Calculated properties

GGA-PBE run on InGaO3 [Pnma], no spin finished: shear modulus = 73 GPa, Young modulus = 192 GPa
r²SCAN+rVV10 run on cesium rubidium thallium selenide CsRb2TlSe2 [Pmn2_1] finished: shear modulus = 5 GPa, Young modulus = 13 GPa